Compound, Symmetry, Functional, Remark, Result
monoclinic Ba2In2Bi2P, "C2/m, No. 12", r2SCAN+rVV10, -, "electrons per atom (filled shells, Ba 5p) 6.0; band centre from the Fermi level (filled shells, Ba 5p) -13.91 eV; electrons per atom (filled shells, In 5s) 1.3; band centre from the Fermi level (filled shells, In 5s) -5.26 eV; electrons per atom (filled shells, In 5p) 2.0; electrons per atom (filled shells, Bi 6s) 1.8"
SrFe2B6, Immm, r2SCAN with spin–orbit coupling, -, magnetic anisotropy constant 0.44 MJ/m³; magnetic anisotropy energy 0.12 meV per magnetic atom
triclinic Ag4Al3, "P-1, No. 2", DFT (r2SCAN), -, states at the Fermi level per eV per atom of its element (Ag 4d) 0.044; states at the Fermi level per eV per atom of its element (Al 3p) 0.27
tetragonal Sr2AuGa3Sn4, "P-4m2, No. 115", DFT (r2SCAN), -, states at the Fermi level 0.26 per eV per atom
tetragonal Cd2SbAt, "I-42d, No. 122", r2SCAN+rVV10, -, volume 38 Å³/atom
rhombohedral SrLaPSe, "R3m, No. 160", r2SCAN+rVV10, -, hole mass (in the ab plane) 1.0 m_e; hole mass (along c) 0.98 m_e
monoclinic Rb2NaUTe4, "P2/m, No. 10", hybrid DFT (HSE06), -, calculated band gap 1.0 eV
hexagonal GdAgO2, "P63/mmc, No. 194", DFT (r2SCAN), -, nearest neighbours (Ag–O) 2.05 Å; nearest neighbours (Gd–O) 2.32 Å
trigonal BiPtSe, "P3m1, No. 156", DFT (r2SCAN), -, mean Bader basin volume (Bi) 25.3 Å³; mean Bader basin volume (Pt) 21.7 Å³; mean Bader basin volume (Se) 23.7 Å³
Zr6RhTe2, P-62m, DFT (r2SCAN), -, states at the Fermi level per eV per atom of its element (Zr 4d) 0.77; states at the Fermi level per eV per atom of its element (Rh 4d) 0.25; states at the Fermi level per eV per atom of its element (Te 5s) 0.009; states at the Fermi level per eV per atom of its element (Te 5p) 0.040
monoclinic C15H18O5S2, "Cc, No. 9", r2SCAN+rVV10, -, mean Bader charge (C) 0.02 e; mean Bader charge (H) 0.06 e; mean Bader charge (O) -1.33 e; mean Bader charge (S) 2.62 e
monoclinic C12H2AgCl2N4, "P2/c, No. 13", r2SCAN+rVV10, "metallic, and in good metals electrons carry most of the heat", bulk over shear modulus 2.49; longitudinal sound speed 4.14 km/s; transverse sound speed 2.11 km/s; mean sound speed 2.37 km/s; Debye temperature 304 K; minimum lattice thermal conductivity 0.86 W/(m K)
rhombohedral Co2Fe3Ti(PO4)6, "R3, No. 146", r2SCAN+U, -, "electrons per atom (filled shells, P 3p) 1.0; band centre from the valence band top (filled shells, P 3p) -5.22 eV; electrons per atom (filled shells, O 2p) 5.1; band centre from the valence band top (filled shells, O 2p) -3.02 eV"
NaBS2, R-3c, DFT (r2SCAN), -, electron density of states mass 7.9 m_e; effective density of conduction states at 300 K 5.6e+20 per cm³; distance to the next conduction band 0.00 eV; hole mass 0.85 m_e; hole density of states mass 1.1 m_e; effective density of valence states at 300 K 2.8e+19 per cm³
monoclinic GeIrSe4, "C2/m, No. 12", r2SCAN+rVV10, -, states at Fermi level with spin-orbit coupling 0.74 per eV per atom
Ca3LaAl8, P3m1, DFT (r2SCAN), -, mean Bader charge (Ca) 1.27 e; mean Bader charge (La) 1.07 e; mean Bader charge (Al) -0.61 e
monoclinic Ti8Ge2Sb, "C2/m, No. 12", DFT (r2SCAN), -, "electrons per atom (filled shells, Sb 5s) 1.5; band centre from the Fermi level (filled shells, Sb 5s) -10.71 eV; electrons per atom (filled shells, Sb 5p) 3.8; band centre from the Fermi level (filled shells, Sb 5p) -4.17 eV"
tetragonal BaMgIn3, "I4mm, No. 107", DFT (r2SCAN), -, field gradient Vzz (Ba) 1.89 ×10²¹ V/m²; field gradient's asymmetry (Ba) 0.00; quadrupole coupling size (Ba) 10.8 MHz; highest NQR line (Ba) 5.39 MHz; field gradient Vzz (Mg) -0.81 ×10²¹ V/m²; field gradient's asymmetry (Mg) 0.00
orthorhombic Y4C2O, "Imma, No. 74", DFT (r2SCAN), -, formation energy -1.3 eV/atom
tetragonal germanium(II) sulfide, "I4/m, No. 87", r2SCAN+rVV10, -, nearest neighbours (Ge–S) 2.38 Å
tetragonal AgCu3O4, "P42/m, No. 84", r2SCAN+U, -, mean Bader charge (Ag) 0.84 e; mean Bader charge (Cu) 1.13 e; mean Bader charge (O) -1.06 e
monoclinic CsYCoBr6, "C2, No. 5", r2SCAN+U+rVV10 shifted to the HSE06 gap, -, refractive index at long wavelengths 1.75; electronic permittivity 3.06; refractive index at 589 nm 1.79; birefringence at long wavelengths 0.017; birefringence at 589 nm 0.022; Abbe number 29
rhombohedral Na2SrPbF6, "R3, No. 146", DFT (r2SCAN), -, energy above hull 58 meV/atom; cohesive energy 4.37 eV/atom; density 4.83 g/cm³; formation energy with spin-orbit coupling -3.126 eV/atom
hexagonal K6AlTe4Cl, "P63mc, No. 186", r2SCAN+rVV10, -, quadrupole coupling size (Cl) 0.309 MHz; highest NQR line (Cl) 0.155 MHz